We ran r2SCAN+rVV10 on the reaction O-H* + BCl3 → O-BCl2* + HCl (first ligand exchange) on amorphous SiO<sub>2</sub> with a surface OH concentration of 4.1 per nm² (1.45 nm² cell) (remark: one patch of a glass that a learned potential made) and found that its transition-state interatomic distance of the H–Cl bond made in the reaction is 1.82 Å, its transition-state interatomic distance of the B–O bond made in the reaction is 1.42 Å, its d(O–H) at the TS (bond cleaved) is 1.05 Å, its d(B–Cl) at the TS (bond cleaved) is 2.25 Å and its lower bound on the size of the imaginary frequency along the reaction coordinate at the TS is 156 cm-1.
We ran rev-vdW-DF2 on PhSH adsorbed on bare Cu(111) (coverage 1.14 per nm², intact) (remark: the same calculation in r2SCAN+rVV10 missed its lab check) and found that its E<sub>ads</sub> (negative for stable adsorption) is -0.92 eV.